First-principles data

Crystal  Symmetry  Theory  Remark  Result
CaIn<sub>2</sub>TiO<sub>6</sub> (calcium indium titanium oxide)  R3, rhombohedral  r²SCAN+D3(BJ)-ATM  -  mean electronic relative permittivity 4.549; long-wavelength refractive index (mean over directions) 2.133; birefringence (extraordinary less ordinary index) -0.079
SrH<sub>4</sub>O<sub>2</sub>Br<sub>2</sub>  C2/m, monoclinic  GGA-PBEsol  -  mean electronic relative permittivity 2.409; long-wavelength refractive index (mean over directions) 1.552
CaBrF  F-43m  r²SCAN  -  mean electronic relative permittivity 2.781; long-wavelength refractive index (mean over directions) 1.668; birefringence (extraordinary less ordinary index) 0.000
CsAuTe<sub>3</sub> (cesium gold telluride)  C2/c, monoclinic  r²SCAN  doubtful  mean electronic relative permittivity 8.802; long-wavelength refractive index (mean over directions) 2.967